Simulation summary

Crystal & Case & Theory & Vertical position of Rh above the clean surface's outermost atoms [angstrom] & off-center displacement of Rh [angstrom] & d_min(Rh–Si) [angstrom] & Interatomic distance between Rh and the closest other Rh [angstrom] & Atoms-in-molecules (AIM) charge of rhodium [e] & Δr_max (host atoms) [angstrom] \\
\hline
Si-terminated MnP-type RhSi(011) with one Si atom replaced by Rh at a depth of 1.4 Å & indices refer to a cell with b < a < c & rev-vdW-DF2 & -1.43 & 0.33 & 2.33 & 2.52 & -0.34 & 0.47 \\